First-principles data

| formula | case | method | remark | fraction of reflected electrons that keep their in-plane wavevector | fraction of electrons reflected into another band |
|---|---|---|---|---|---|
| fcc Cu(110) surface with one Al adatom per surface cell | 108 Å² surface cell | r²SCAN | not checked against measurements | 0.62 | 0.00 |
| H-covered hcp Ru(11-20), coverage of one H atom per surface cell | 80 Å² surface cell | r²SCAN | not checked against measurements | 0.86 | 0.46 |
| fcc Rh(111) with one adsorbed H atom per cell | 100 Å² surface cell | r²SCAN | not checked against measurements | 0.94 | 0.31 |